DFT results

Sr5Ga9 in Cmcm by r2SCAN → states at the Fermi level 0.23 per eV per atom